Computed values

Q: What does r²SCAN+rVV10 give for a C atom (in C2H6N; bonded to 3 H and N; one of 2 alike) of the adsorbed product of the step SiMe3(NMe2) → SiMe3* + NMe2* on siloxane-bridged bare (0001) termination of α-quartz SiO2 (coverage 0.70 per nm²) (remark: the product may have lower forms)?
A: The shortest C–H bond length is 1.08 angstrom, the longest C–H bond is 1.10 angstrom, the bond distance R(C–N) is 1.46 angstrom and the vertical position with respect to the top non-H surface atom prior to adsorption is 2.2 angstrom.

Task: estimate the r²SCAN+rVV10 result for a C atom (in C2H5; bonded to 2 H and C, and to Zr of the surface; C-C 1.53 Å, C-surface Zr 2.39 Å) of the adsorbed product of the step ZnEt* → Zn* + Et* (earlier: ZnEt2 dissociates at its bond to Et) on clean m-ZrO2(-111) (coverage 0.75 per nm²) (remark: the product may have lower forms).
Answer: shortest C–H bond length 1.10 angstrom, longest C–H bond 1.11 angstrom and vertical position with respect to the top non-H surface atom prior to adsorption 0.8 angstrom